DFT results

baddeleyite-type HfO2, defect pair of Al incorporated on the Hf sublattice and Y incorporated on the Hf sublattice, charge -1, spin 1/2, about C1 symmetry, nucleus: Hf with 7 O at 2.02 to 2.31 Å, 2.14 Å from the atom with the most spin
functional: HSE06
remark: this charge is never the stable one
∫(ρ↑ − ρ↓) dV over the atom's Voronoi cell: -0.017 electrons
PAW-sphere s spin population of the atom: -0.001 electrons
p-projected spin magnetization within the atom's PAW sphere: -0.001 electrons
atomic d spin population ρd (PAW sphere): -0.017 electrons

3C-SiC in F-43m, Mn on Si's site, 3C polytype, charge 0, spin 3/2, about Cs symmetry, nucleus: Mn with 4 C at 1.97 to 1.99 Å, part of the defect and with the most spin
functional: DD-PBE0 on HSE06 geometries
∫(ρ↑ − ρ↓) dV over the atom's Voronoi cell: 3.111 electrons

diamond cubic Si, defect pair of a Se substitutional and Cl in an interstitial position, charge 0, spin 1/2, about Cs symmetry, nucleus: Se with 3 Si at 2.41 to 2.47 Å and 1 Cl at 2.69 Å, part of the defect, 2.46 Å from the atom with the most spin
functional: PBEsol on HSE06 geometries
remark: probably depends on the cell's size; sensitive to the k-mesh
∫(ρ↑ − ρ↓) dV over the atom's Voronoi cell: 0.037 electrons

m-ZrO2, defect pair of Sc incorporated on the Zr sublattice and an O vacancy defect, charge 0, spin 1/2, on the O site with 3 Zr at a mean 2.09 Å, about C1 symmetry, nucleus: Zr with 6 O at 2.04 to 2.26 Å, 3.45 Å from the atom with the most spin
functional: DD-PBE0 on HSE06 geometries
∫(ρ↑ − ρ↓) dV over the atom's Voronoi cell: 0.231 electrons

zinc-blende GaP in F-43m, Zr incorporated on the Ga sublattice, charge -1, spin 1, about Td symmetry, nucleus: P with 4 Ga at 2.35 to 2.37 Å, 4.53 Å from the atom with the most spin, mean of 12 alike
functional: PBEsol on HSE06 geometries
remark: a mean over unlike nuclei or directions
∫(ρ↑ − ρ↓) dV over the atom's Voronoi cell: 0.011 electrons

hexagonal La2O3 in P-3m1, defect pair of Hf incorporated on the La sublattice and a La vacancy defect, charge +1, spin 1/2, about C1 symmetry, nucleus: La with 7 O at 2.27 to 2.82 Å, 2.63 Å from the atom with the most spin
functional: PBEsol on HSE06 geometries
remark: a lower, rearranged state exists
∫(ρ↑ − ρ↓) dV over the atom's Voronoi cell: -0.005 electrons

rutile SnO2, Os incorporated on the Sn sublattice, charge +3, spin 1/2, about D2h symmetry, nucleus: Sn with 6 O at 2.03 to 2.18 Å, 3.24 Å from the atom with the most spin, mean of 2 alike
functional: PBEsol on HSE06 geometries
∫(ρ↑ − ρ↓) dV over the atom's Voronoi cell: 0.026 electrons

cubic Y2O3, defect pair of Al incorporated on the Y sublattice and N incorporated on the O sublattice, charge 0, spin 1/2, on the Y site with 6 O at a mean 2.28 Å, about C1 symmetry, nucleus: Y with 5 O at 2.17 to 2.36 Å and 1 N at 2.56 Å, 2.56 Å from the atom with the most spin
functional: DD-PBE0 on HSE06 geometries
∫(ρ↑ − ρ↓) dV over the atom's Voronoi cell: 0.022 electrons